DFT results

amorphous In-Ga-O with In:Ga = 1:2, Ga atom (bonded to 4 O; 3.49 Å from the defect) at interstitial H (charge +1; as a hydroxyl; nearest metals Ga at 2.4 Å, Ga at 2.5 Å, In at 2.6 Å, In at 2.9 Å and In at 3.1 Å) | LAK on r2SCAN geometries (remark: such values missed their lab check; a learned potential made the glass) | ⁷¹Ga C_Q 14.3 MHz
amorphous In-Ga-Zn-O (In:Ga:Zn = 1:3:2), Ga atom (bonded to 4 O; 3.47 Å from the defect) at interstitial H (charge -1; as a hydroxyl; nearest metals Zn at 2.4 Å, Zn at 2.5 Å, Zn at 2.8 Å, In at 2.9 Å and Ga at 2.9 Å) | LAK on r2SCAN geometries (remark: such values missed their lab check; a learned potential made the glass; metals trap two of the electrons, and in HSE06 such forms are almost never as stable as charge +1) | ⁷¹Ga C_Q -20.1 MHz
a-InGaZnO4 at a low density of 5.53 g/cm³, Ga atom (bonded to 4 O; 2.92 Å from the defect) at an O vacancy holding one H (charge +1; as H on metal; the missing O was bonded to 2 In and 1 Ga; nearest metals In at 2.0 Å, In at 2.2 Å, Ga at 2.9 Å, Ga at 3.1 Å and Zn at 3.2 Å) | r2SCAN meta-GGA (remark: such values missed their lab check; a learned potential made the glass; the sign means little, as η is near 1) | ⁷¹Ga C_Q -12.9 MHz | asymmetry ηQ of the quadrupole coupling tensor 0.97
amorphous In-Ga-Zn-O (In:Ga:Zn = 2:1:1), Ga atom (bonded to 4 O; 3.29 Å from the defect) at an O vacancy (charge +2; the missing O was bonded to 2 In and 2 Zn; nearest metals Zn at 1.8 Å, Zn at 2.1 Å, In at 2.3 Å, In at 2.7 Å and Ga at 3.3 Å) | r2SCAN meta-GGA (remark: such values missed their lab check; a learned potential made the glass; includes a lasting rearrangement of the glass) | ⁷¹Ga C_Q -14.9 MHz | asymmetry ηQ of the quadrupole coupling tensor 0.73
amorphous In-Ga-Zn-O (In:Ga:Zn = 3:1:2), Ga atom (bonded to 4 O; 3.70 Å from the defect) at an O vacancy holding one H (charge +1; as H on metal; the missing O was bonded to 3 In and 1 Zn; nearest metals Zn at 1.8 Å, In at 2.1 Å, In at 2.5 Å, In at 2.6 Å and Zn at 3.6 Å) | r2SCAN meta-GGA (remark: such values missed their lab check; a learned potential made the glass) | ⁷¹Ga C_Q 12.2 MHz | asymmetry ηQ of the quadrupole coupling tensor 0.69
Ga2O3 in the amorphous state, Ga atom (bonded to 4 O; 2.99 Å from the defect) at an O vacancy (charge +2; the missing O was bonded to 3 Ga; nearest metals Ga at 2.6 Å, Ga at 2.8 Å, Ga at 2.8 Å, Ga at 3.0 Å and Ga at 3.2 Å) | HSE06 on r2SCAN geometries (remark: such values missed their lab check; a learned potential made the glass) | ⁷¹Ga C_Q -28.9 MHz
amorphous In-Ga-Zn-O (In:Ga:Zn = 2:2:1), Ga atom (bonded to 4 O at 1.84 to 1.87 Å) (the lower in coupling of 2 such), pristine, quenched model 8 | r2SCAN with semicore states (remark: such values missed their lab check; a learned potential made the glass) | ⁷¹Ga C_Q 7.3 MHz
amorphous Ga-Zn-O with Ga:Zn = 1:5, Ga atom (neighbours O at 1.81, 1.84 and 1.91 Å; H at 1.59 Å; nearest metal Zn at 2.87 Å; 1.59 Å from the defect) at an O vacancy holding two H (charge 0; as two H on metals; the missing O was bonded to 2 Ga and 1 Zn; nearest metals Ga at 1.7 Å, Zn at 1.9 Å, Ga at 2.9 Å, Zn at 3.4 Å and Zn at 3.6 Å) | HSE06 on r2SCAN geometries (remark: such values missed their lab check; a learned potential made the glass; includes a lasting rearrangement of the glass) | ⁷¹Ga C_Q 20.2 MHz | asymmetry ηQ of the quadrupole coupling tensor 0.24